r2SCAN gives WNb$_7$Ba$_8$O$_{28}$ [P1] a density of 4.42 g cm⁻³, an energy relative to competing phases of 130 meV/atom and a cohesive energy (E$_{coh}$) of 6.39 eV per atom.
r2SCAN+rVV10 predicts that the AlBiTeO$_6$ (10$\bar{1}$1) surface [P312] (remark: may be polar) has a specific surface energy of 1.36 J m⁻².
r2SCAN gives ZrCaGeO$_5$ [P$\bar{1}$] a density of 4.43 g cm⁻³, an energy relative to competing phases of 10 meV/atom and a cohesive energy (E$_{coh}$) of 6.21 eV per atom.
r2SCAN, against HSE06's band edges predicts that Pd incorporated on the Ga sublattice in TaGaO$_4$ [Pnc2] has a donor CTL below the CB minimum of 2.65 eV, an E$_A$ − E$_V$ of 2.75 eV and an energy separation between the deepest defect level and the nearest band edge of 2.44 eV.
r2SCAN+rVV10 predicts that YRbSe$_2$ [R$\bar{3}$m] has a formation enthalpy of -2.04 eV per atom.
r2SCAN0 gives Ba7Sr8LaO16 [R-3m] a magnetic moment of 0.00 μB/atom.
r2SCAN predicts that Ta$_2$Zr$_4$C$_5$ [R$\bar{3}$m] has a modulus of rigidity of 172 GPa and a modulus of elasticity of 416 GPa.
r2SCAN predicts that the SnWTa$_2$ (201) surface [P4$_2$/mmc] has a work function of 4.42 eV.
r2SCAN+U gives Li3CrO4 [Pmn21] a formation enthalpy of -2.17 eV per atom.
r2SCAN+U predicts that orthorhombic CrYO$_3$ has a ΔG_OH* of 0.35 eV, an O₂ evolution overvoltage of 0.72 V, a Gibbs free energy change for converting adsorbed OH to adsorbed O of 1.21 eV and an abs(ΔG_O* − ΔG_OH* − 1.6 eV) of 0.39 eV.
HSE06 (on a learned potential's structures, which DFT didn't relax again where its forces were small, with any size correction from that potential's own relaxations, and in HSE06's lattice) predicts that calcite-type GaBO$_3$ [R$\bar{3}$c] (ion: H, by: interstitial, directions: 1) has a HSE06 migration barrier of interstitial H along the lowest-energy path of 0.74 eV.
r2SCAN gives the Ni$_6$HfSi$_4$ (01$\bar{1}$2) surface [R$\bar{3}$m] a work function of 4.54 eV.
r2SCAN gives Ga$_{24}$AuB$_7$N$_{32}$ [P1] a bulk elastic modulus of 197 GPa.
r2SCAN gives AlMo$_2$Nb$_2$C$_3$ [P6$_3$/mmc] a bulk elastic modulus of 236 GPa.
PBEsol gives YZr5N6 [C2/m] a magnetic moment of 0.00 μB/atom.
r2SCAN gives Pt$_5$Se$_8$ [F$\bar{4}$3m] a magnetic moment of 0.00 μB/atom.